- (101)-oriented NbVS₆ surface in #6: r2SCAN+rVV10 (remark: may be polar) γ_surf 0.3 J/m^2